the MoNi8 (100) surface (space group I4/mmm, tetragonal) (3.7-Å-thick slab) was studied in HISS (remark: doubtful: it includes the strain energy of another functional's geometry), where its surface energy equals 0.9 J/m².
Neutral antisite Sn on the Cu sublattice (SnCu) in Pd2CuSn (space group P4/mmm, tetragonal) (32 atoms per supercell) was studied in PBEsol, where its density of states within about 0.4 eV of the Fermi level equals 0.442 states/eV per atom.
Neutral antisite Cu on the Ir sublattice (CuIr) in Ba2IrCu (space group R3m, rhombohedral) (28-atom host supercell, chemical potentials taken from the elemental phases) was studied in HSE06 (remark: doubtful: it includes the strain energy of another functional's geometry), where its formation energy equals 0.1 eV.
A sheet of PbFCl-type PbFI (2-layer slab) was studied in r2SCAN+rVV10, where its electron affinity equals 4.3 eV.